Calculated properties

CsNa2WBr8 (P-1); r2SCAN+U+rVV10; closest W–Br contact distance 2.44 Å; closest Na–Br contact distance 2.74 Å; closest Cs–Br contact distance 3.65 Å
CuRhLa2Ge2 (P-6m2); DFT-r2SCAN; closest Cu–Ge contact distance 2.45 Å; closest Rh–Ge contact distance 2.45 Å; closest La–Rh contact distance 3.24 Å
C2H2F5N3S (P2_1/c); r2SCAN+rVV10; closest H–N contact distance 1.02 Å; closest C–H contact distance 1.07 Å; shortest N–N distance 1.30 Å; closest C–N contact distance 1.34 Å; closest S–F contact distance 1.59 Å
InCoLiF6 (P4_2nm); r2SCAN+U; closest Co–F contact distance 2.02 Å; closest Li–F contact distance 2.02 Å; closest In–F contact distance 2.08 Å
V7Te12 (C2/m); r2SCAN+rVV10; closest V–Te contact distance 2.70 Å
Zn2Rh3Ti (P4/mmm); DFT-r2SCAN; closest Rh–Zn contact distance 2.58 Å; closest Ti–Rh contact distance 2.61 Å
CuCaGe3 (C2/m); DFT-r2SCAN; closest Cu–Ge contact distance 2.35 Å; closest Ca–Ge contact distance 3.10 Å
Pb3La5 (P6_3/mcm); DFT-r2SCAN; closest La–Pb contact distance 3.29 Å; shortest La–La distance 3.48 Å
Li5S2Cl (P2_1/c); DFT-r2SCAN; closest Li–S contact distance 2.38 Å; closest Li–Cl contact distance 2.39 Å
SnHfSc (P4/nmm); DFT-r2SCAN; shortest Hf–Hf distance 2.99 Å; closest Sc–Sn contact distance 3.02 Å
NiLaGe (P-6m2); DFT-r2SCAN; closest Ni–Ge contact distance 2.38 Å; closest La–Ni contact distance 3.22 Å
PaYBa2O6 (C2/m); DFT-r2SCAN; closest Pa–O contact distance 2.18 Å; closest Y–O contact distance 2.26 Å; closest Ba–O contact distance 2.68 Å